Calculated properties

Q: What does r2SCAN+rVV10 give for a free-standing (001) slab of polar orthorhombic (Pca21) HfO2 with 12 cation layers (polar axis c, 1×2 cell, with 1 × (O²⁻ added on the positive face and O²⁻ taken off on the negative face) per 52 Å² cell) (remark: not checked against measurements)?
A: The mid-film polar off-centering as a proportion of bulk, measured along the bulk off-centering direction is 109 %, the modulus of the in-plane polar displacement u_IP (cations relative to anions, slab centre) is 0.003 angstrom and the mid-film polar displacement δ_z (cations relative to anions, z toward the positive face) is 0.312 angstrom.

Task: estimate the r2SCAN+rVV10 result for a free-standing (011) slab of polar orthorhombic (Pca21) ZrO2 with 8 cation layers (polar axis c, with 1 HF taken up on each face per 38 Å² cell) (remark: not checked against measurements; it may have no barrier to the lower form; only metastable).
Answer: mid-film polar off-centering as a proportion of bulk, measured along the bulk off-centering direction 62 %, modulus of the in-plane polar displacement u_IP (cations relative to anions, slab centre) 0.189 angstrom and mid-film polar displacement δ_z (cations relative to anions, z toward the positive face) 0.066 angstrom

Task: estimate the r2SCAN+rVV10 result for a free-standing (011) slab of polar orthorhombic (Pca21) Hf0.5Zr0.5O2 with 12 cation layers (polar axis c, Hf and Zr in alternate planes, with 1 × (F⁻ added on the positive face and O replaced by F on the negative face) per 37 Å² cell) (remark: not checked against measurements).
Answer: mid-film polar off-centering as a proportion of bulk, measured along the bulk off-centering direction 104 %, modulus of the in-plane polar displacement u_IP (cations relative to anions, slab centre) 0.203 angstrom and mid-film polar displacement δ_z (cations relative to anions, z toward the positive face) 0.219 angstrom